Computed values

| crystal | symmetry | system | functional | result |
|---|---|---|---|---|
| Sr2ZrSnO6 | Amm2 | - | MACE-MPA-0+D3(BJ) (machine-learned potential) | mean atomic volume 14.1 Å³ per atom |
| Li2MnMo3O8 | P63mc | - | r2SCAN | maximum site-projected spin moment 4.463 Bohr magnetons |
| InLiTl2Cl6 | P-3m1 | uniaxial strain ∥ [0001]: +1% | PBE | lattice constant a 7.226 angstrom; cell length c 6.436 angstrom; crystal density 4.241 g cm⁻³; mean nearest-neighbour distance 2.708 angstrom; shortest In–neighbor distance in the first coordination shell 2.542 angstrom; maximum first-shell bond length around indium 2.542 angstrom |
| WTa3Se8 | Cmmm | - | rSCAN | calculated VBM–CBM gap 0.00 eV |
| GaFe2N | P21 | +3% biaxial strain parallel to (010) | PBEsol | magnetic moment 0.46 μB per atom |
| Ta2SrNaO6 | Cmmm | - | LDA | calculated VBM–CBM gap 0.00 eV |
| TiCoRuSi6 | Imm2 | - | PBEsol | average DOS within approximately ±0.2 eV of the Fermi level 0.257 states/eV per atom |
| V3HfO8 | P2/m | - | PET-OMat-S (machine-learned potential) | Hill shear modulus 107.9 GPa; modulus of elasticity (Hill average) 277.6 GPa |
| La2Ru6InSi3 | Pmm2 | +3% uniaxial strain along [001] | PBE | calculated VBM–CBM gap 0.00 eV |
| ordered Sn0.25Ge0.25Si0.5O2 | Imm2 | - | PBEsol | mean atomic volume 9.4 Å³ per atom |
| Sr3CdFe2O6 | C2/m | - | PBE | lattice constant a 9.023 angstrom; b 5.791 angstrom; cell length c 6.762 angstrom; crystal density 5.549 g cm⁻³; mean nearest-neighbour distance 2.135 angstrom; lattice angle β of the conventional cell 99.10 deg |
| Hf2TiWSi4 | Pmmm | at 12 GPa | PBE | average DOS within approximately ±0.2 eV of the Fermi level 0.528 states/eV per atom |